First-principles data

At the r2SCAN on r2SCAN+rVV10 geometries level, one Ne atom in vitreous TiSi2O6 (at one cell's bottleneck, in a ring of 3 Ti, 4 Si and 7 O atoms, centred 2.04 Å from the nearest atom of the undisturbed glass, closest contact Ne to O 2.32 Å) (remark: not checked against measurements; a learned potential made the glass) shows an overall permeation barrier along the optimal minimum-energy path (MEP) through the glass, referenced to the isolated gas species of 0.47 eV and a bottleneck energy of the easiest diffusion path through the glass, relative to the most stable site of 0.53 eV.
According to r2SCAN+rVV10, a short-circuited CoSi2(001)/Hf0.5Zr0.5O2(001)/CoSi2(001) capacitor with a ferroelectric Pca2_1 film and Si-terminated electrodes (8 cation planes thick, ordered alloy, fluorite-type CoSi2 strained to fit the film, abrupt single-domain model, polarization counted from cubic fluorite, with 1/2 H added for each outermost cation at its top interface, polarized toward the top interface) (remark: not checked against measurements; the electrode is strained by up to 5.1%) has a change in electron barrier height at the top interface relative to the stoichiometric interface of -0.53 eV.
At the DD-RSH-CAM + a hydrogenic model with r2SCAN's band mass level, an Ag interstitial defect (Ag_i) in cubic boron monophosphide (remark: a lower state may be missing; less sure for a partly filled d or f shell; this method missed its lab check) shows an ε(+1/0) − Ev of 1.90 eV and an Ec − ε(+1/0) of 0.06 eV.
At the r2SCAN + Landauer transport level, P substituting for Si at the Σ9 (221)[1-10] symmetric tilt grain boundary in fluorite CoSi2 (0.79 solute atoms per nm²) (remark: this method missed its lab check on pure metals' clean boundaries; may not be converged) shows an increase in resistance-area product over the clean boundary of -0.1 fΩ m², an area-normalized resistance of 1.89 fΩ m², a 1 − T̄ (T̄ = mean electron transmission probability) of 60.5 % and a Landauer conductance per unit cross-sectional area of 0.3210 ×10¹⁵ S/m².
At the rev-vdW-DF2 level, a single Ge adatom on θ-TaN(0001), with a full layer of NH in the places of the next N (remark: the same calculation in r2SCAN+rVV10 missed its lab check on barriers; an idealized termination) shows an adatom migration barrier for hopping in the most favourable direction of 0.435 eV.
At the harmonic transition-state theory on optB88-vdW//rev-vdW-DF2 level, Al(C2H5)3* + RuCl4* -> Al(C2H5)3Cl* + RuCl3* on Al/Ru-terminated RuAl (110) (remark: the same calculation in rev-vdW-DF2 missed its lab check on barriers; close to its periodic image, so may depend on the cell's size; the path's real top is probably higher; only an estimate, as no saddle converged; further bonds break past the saddle) shows a log₁₀(k1/s⁻¹), forward step, per site with θ = 1 for each adsorbed reactant, T = 200 °C of -6.9, a log₁₀(k1/s⁻¹), forward step, per site with θ = 1 for each adsorbed reactant, T = 300 °C of -3.4 and a log₁₀(k1/s⁻¹), forward step, per site with θ = 1 for each adsorbed reactant, T = 400 °C of -1.0.
According to r²SCAN, vacancy-compensated Al-doped Pca2₁ HfO2, Al on 12.5% of cation sites and vacancies on 3.12% of O sites (clamped to the polar phase's (111) plane at -2% biaxial strain, in its own lowest orientation, one quasi-random Hf28Al4O62 cell) (remark: not checked against measurements; a more distorted form of the stress-free polar phase is lower) has a film energy relative to the polar orthorhombic phase (Pca2_1) film of 0.0 meV per formula unit.
At the G0W0@ωB97X-D3(BJ)//ωB97X-D3(BJ) level, gaseous GaMe2(iPr-amd) (name: (N,N'-diisopropylacetamidinato)dimethylgallium) (remark: not checked against measurements) shows an IE of occupied level 8, numbered from the top with degenerate levels merged of 12.7 eV, an IE of occupied level 9, numbered from the top with degenerate levels merged of 13.0 eV, an IE of occupied level 10, numbered from the top with degenerate levels merged of 13.2 eV, an IE of occupied level 11, numbered from the top with degenerate levels merged of 13.2 eV, an IE of occupied level 12, numbered from the top with degenerate levels merged of 13.7 eV and an IE of occupied level 13, numbered from the top with degenerate levels merged of 14.3 eV.
At the r2SCAN+rVV10 level, the reaction Si-H* + SiH2(NEt2)2 → Si-SiH2(NEt2)* + HNEt2 (ligand exchange on a hydrogen-ended surface) on (2×1)-reconstructed Si0.5Ge0.5(100) surface with each dimer atom capped by a single hydrogen atom (1.22 nm² cell) (remark: one random arrangement of the alloy; the saddle covers only part of the step) shows a ZPE correction to the activation barrier, relative to the adsorbed state of 0.12 eV and a zero-point vibrational contribution to the energy of the activated complex, relative to the separated reactants of 0.12 eV.
According to r²SCAN, an In atom (bonded to 6 O; to 5 O without the defect; 2.61 Å from the defect) at an O vacancy holding two H (charge +2; as one H on metal and a hydroxyl; the missing O was bonded to 4 In; nearest metals In at 2.1 Å, In at 2.1 Å, In at 2.4 Å, In at 2.6 Å and In at 3.5 Å) in amorphous-phase In2O3 (remark: not checked against measurements; a learned potential made the glass; without the cell's charged background, about 0.2 eV higher per unit of positive charge; with the core hole its sign may differ) has an In 1s binding energy shift in the initial-state approximation, relative to the In mean in the pristine film of 0.66 eV and an initial-state In 1s core-level binding energy shift relative to the same atom in the defect-free structure of 0.40 eV.
According to RPBE, a single Zn adatom on Cu(100) (unreacted with the surface) (remark: the same calculation in r2SCAN+rVV10 missed its lab check) has a binding energy relative to the free atom (positive = bound) of 0.84 eV.
At the PBEsol on HSE06 geometries level, Na on Mg's site next to Na on Mg's site in MgO [Fm-3m] (charge -1, spin 1/2, about C2v symmetry, nucleus: Mg with 6 O at 2.03 to 2.12 Å, 2.05 Å from the atom with the most spin, mean of 2 alike) (remark: HSE06, which gave the structure, may spread the hole too far) shows a ²⁵Mg nuclear quadrupole coupling constant of -3.97 MHz and a spin density integrated over the atom's Voronoi cell of -0.001 electrons.
At the r²SCAN level, S migration by the vacancy mechanism in C [Fd-3m] (path: the lowest for long-range travel, on C's site, paired with a vacancy of C, charge 0) shows a migration energy ΔEm of 7.89 eV.
At the PBE0-D3(BJ)/SMD//B3LYP-D4 level, the aqueous oxidation of the Si-Si bond of SiH2(OH)-SiH2BH3⁻ (a cluster model of boron-doped silicon) by peracetic acid (3 further explicit waters, etchant at 1 mol/L, an alternative to the lowest path found, multistep oxidation) (remark: this method missed its lab check) shows a free energy of activation ΔG_act (25 °C, max. rise from reactants or any prior minimum) of 84.2 kJ mol⁻¹.
At the rev-vdW-DF2 level, the band of the umbrella of CH3 bonded to C (one mode per cell) at the reacting site after the step N-H* + Si(nPr)(OMe)3 → N-Si(nPr)(OMe)2* + MeOH on β-Si3N4(0001) with surface densities of 6.0 nm⁻² for NH2 and 6.0 nm⁻² for NH (1.5 nm² cell) (remark: not checked against measurements; the product may have lower forms) shows an IR intensity per cell from the dynamic dipole normal to the surface of 1.2 km/mol.
At the harmonic transition-state theory on optB88-vdW//rev-vdW-DF2 level, the reaction Ir(MeCp)(chd)* → Ir(cyclo[C(CH2)CHCHCHCH])(chd)* + H* on Ir(211) precovered with 5.5 H per nm² (1.82 nm² cell, chd: 1,3-cyclohexadiene) (remark: the same calculation in rev-vdW-DF2 missed its lab check on clean surfaces' barriers; may be too fast, as any rise to the separated fragments isn't counted) shows a log10 of the probability of reaction per impinging gas molecule at 300 °C, provided the layer does not block it of 0.0.
At the rev-vdW-DF2//r2SCAN+rVV10 level, NH2 adsorbed on Ge(100)-(2×1), with one SH and one H on each dimer, and every SH on the same side of the row (coverage 0.78 per nm², intact) (remark: not checked against measurements; at best metastable, as a reacted form is lower in r2SCAN+rVV10; a bond of the surface opens) shows an adsorption energy (negative if bound) of -1.71 eV.
At the PBEsol ΔSCF on r2SCAN geometries level, Ge on Al's site next to Ge on Al's site in alpha-Al2O3 [R-3c] (charge 0, atom: Ge with 6 O at 1.90 to 1.91 Å, part of the defect) (remark: such values missed their lab check; less sure, as charge may have moved towards the hole) shows a ΔEB(Ge 2p) relative to Ge_Al (q = +1) of -0.70 eV.
According to BEEF-vdW on rescaled rev-vdW-DF2 geometries, Nb in place of one Pd atom in the top plane of the Pd(100) surface (remark: the same calculation in rev-vdW-DF2 missed its lab check on pure metals) has an energy to replace one palladium atom with niobium using the elemental solids as reservoirs of -1.63 eV and an energy of the impurity at this site relative to the same kind of site 3.9 Å deep (negative means more stable here) of 1.05 eV.
At the rev-vdW-DF2 level, the reaction CH3CHCH2N(CH3)CH3* → CH3CHCH2* + N(CH3)2* on Al-terminated Ni2Al3(10-11) (remark: not checked against measurements) shows a ΔE of reaction with adsorbates at infinite separation of -0.87 eV.
According to PBEsol, Au hopping between interstitial positions in disilicon dinitride oxide (Si2N2O) [Cmc21] (path: the lowest for long-range travel along one line, charge +1) (remark: not checked against measurements) has a migration energy ΔEm of 0.55 eV, a volume of migration, defined as +∂Em/∂p of 6.3 Å^3, a ∂Em/∂ε_biax in the (001) plane, tensile strain positive of -109 meV/% and a change in migration barrier per unit tensile strain, uniaxial stress along [100] of -11 meV/%.
According to r²SCAN, vacancy-mediated migration of Si in wolfram (W) [Pm-3n] (on W's site, paired with a vacancy of W) (remark: this method missed its lab check on differences between solutes) has a diffusion activation energy at the equilibrium vacancy concentration of 6.28 eV and a diffusion activation energy at constant vacancy concentration of 2.52 eV.
At the r²SCAN level, interstitial Sb in amorphous Ti37Al27C36 (relaxed from the largest voids, mean over sites) (remark: a learned potential made the glass) shows a local magnetic moment of Sb at the transition state of the lowest-barrier jump of 0 μ_B and a dNN(Sb) at the saddle point of the lowest-barrier hop of 2.56 Å.
According to r²SCAN, the 11 O atoms (those within 4 Å of the defect) at an O vacancy (charge +2; the missing O was bonded to 4 In; nearest metals In at 2.3 Å, In at 2.4 Å, In at 2.5 Å, In at 2.8 Å and In at 3.0 Å) in In-Ga-O in the amorphous phase (In:Ga at. ratio 2:1) (remark: not checked against measurements; a learned potential made the glass; without the cell's charged background, about 0.2 eV higher per unit of positive charge) has an average defect-induced change in the initial-state O 1s binding energy of the same atoms of 0.24 eV.
At the HSE06-D3(BJ)//r2SCAN+rVV10 level, the etch step (*Si)(*SiH)2SiH → the surface without it + SiH2(g) (SiH2 leaving, with its neighbour's H) on hydrogen-terminated silicon (110) with one Si-H bond per top-layer atom (1.25 nm² cell) (remark: r2SCAN+rVV10 missed its lab check on desorption; for the first to leave a perfect terrace) shows a reaction energy ΔE with the products at infinite separation of 5.98 eV.
At the LAK on r2SCAN geometries level, an O atom (bonded to 3 In and 1 Zn; 3.50 Å from the defect) at an O vacancy with one H 4.8 Å away (charge -1; as H on metal; the missing O was bonded to 1 In and 2 Zn; the metals nearest to the vacant site are In at 1.4 Å, Zn at 2.0 Å, Zn at 2.5 Å, Zn at 3.1 Å and Zn at 3.3 Å) in amorphous In-Ga-Zn oxide (In:Ga:Zn = 1:1:2) (remark: such values missed their lab check; a learned potential made the glass; metals trap two of the electrons, and in HSE06 such forms are almost never as stable as charge +1) shows a ¹⁷O C_Q of -2.14 MHz.
According to harmonic transition-state theory on rev-vdW-DF2, the reaction PtCl2(CO)2* → PtCl2(CO)* + CO* on Si-terminated PtSi(011) (axes b < a < c) precovered with 2.5 H per nm² (1.58 nm² cell) (remark: this method missed its lab check on clean surfaces' barriers; a lower path, on which other bonds change too, may exist; any barrier to entering the layer is left out; may be too fast, as any rise to the separated fragments isn't counted) has a log10 of the probability of reaction per impinging gas molecule at 300 °C, provided the layer does not block it of 0.0.
According to HSE06 on r2SCAN geometries, an O atom (bonded to 2 Ga and 1 Zn; 3.36 Å from the defect) at an O vacancy holding two H (charge +2; as one H on metal and a hydroxyl; the missing O was bonded to 2 Ga and 1 Zn; nearest metals Ga at 1.8 Å, Ga at 2.1 Å, Zn at 2.5 Å, Ga at 2.9 Å and Ga at 3.1 Å) in amorphous Ga-Zn oxide (Ga:Zn = 5:1) (remark: such values missed their lab check; a learned potential made the glass) has a ¹⁷O C_Q of 6.10 MHz.
According to r2SCAN + Boltzmann transport with a constant mean free path, GeLuPd [Imm2] (r2SCAN structure, axes a < c < b) (remark: not checked against measurements) has an orbital magnetoresistance with the field perpendicular to the current (three-axis average, field × mean free path = 100 T nm) of 3.8 %, an orbital magnetoresistance with the field perpendicular to the current (three-axis average, field × mean free path = 1000 T nm) of 100 %, a three-axis-averaged longitudinal orbital magnetoresistance at Bλ = 100 T·nm of 1.5 % and a three-axis-averaged longitudinal orbital magnetoresistance at Bλ = 1000 T·nm of 23 %.
At the r2SCAN+rVV10 level, a neutral Sn atom on In's site in clean InAs (110) (1.57 nm² cell) shows a net Bader charge on the Sn atom in the outermost atomic layer of 0.61 e, a Bader charge of Sn in the first subsurface layer of 0.80 e, a Sn Bader charge, third atomic layer of 0.79 e, a Bader charge of Sn in layer 4 of 0.79 e and a q(Sn) from Bader partitioning, layer 6 of 0.78 e.
At the harmonic transition-state theory on RPBE//rev-vdW-DF2 level, the splitting of surface-bound HCHO into surface-bound CH2 and one oxygen adatom on rhodium (111) precovered with methylcyclopentadienyl at an areal density of 1.9 nm⁻² (1.57 nm² cell) shows a log10(kf/s⁻¹) at 200 °C of 2.2, a log10(kf/s⁻¹) at 300 °C of 4.2, a log10(kf/s⁻¹) at 400 °C of 5.5 and a log10 of the backward rate constant in site⁻¹ s⁻¹ at 300 °C and unit coverages of 1.0.
At the DD-PBE0 level, H interstitial in amorphous In-Ga-Mg-O (In:Ga:Mg = 1:1:1) (Fermi level at the conduction band minimum, against ½H2) (remark: a learned potential made the glass; not checked against measurements) shows a SD over samples of the formation energy at the ground-state site, q = +1 of 0.25 eV and a σ(E_f) across samples (lowest-energy site, q = -1, only the hydride for q = -1) of 0.10 eV.